DFT results

isolated Fe adatom at the A step of stepped Pd(111) (square microfacet) by DFT (PBEsol) (remark: the same calculation in r2SCAN+rVV10 missed its lab check on metal adatoms; the adatom is metastable, as it's lower once it enters or rearranges the surface) -> E_ads at the step foot (vs. free atom, negative = bound) -5.555 eV
a single Zr adatom at an A step (with a square microfacet) of Cu(111) by RPBE (remark: the same calculation in r2SCAN+rVV10 missed its lab check on metal adatoms; the adatom is metastable, as it's lower once it enters or rearranges the surface) -> E_ads at the step foot (vs. free atom, negative = bound) -4.673 eV
one adsorbed gold atom at a step with a triangular microfacet (B type) on the (111) surface of rhodium by RPBE (remark: the same calculation in r2SCAN+rVV10 missed its lab check on metal adatoms) -> E_ads at the step foot (vs. free atom, negative = bound) -2.853 eV
single Au adatom at a densely packed step edge of Pt(100) by RPBE (remark: the same calculation in r2SCAN+rVV10 missed its lab check on metal adatoms) -> E_ads at the step foot (vs. free atom, negative = bound) -2.720 eV
a single Zn adatom at a B step (with a triangular microfacet) of Ir(111) by RPBE (remark: the same calculation in r2SCAN+rVV10 missed its lab check on metal adatoms) -> E_ads at the step foot (vs. free atom, negative = bound) -1.778 eV
isolated Nb adatom at the A step of stepped Os(0001) (square microfacet) by DFT (PBEsol) (remark: the same calculation in r2SCAN+rVV10 missed its lab check on metal adatoms) -> E_ads at the step foot (vs. free atom, negative = bound) -8.999 eV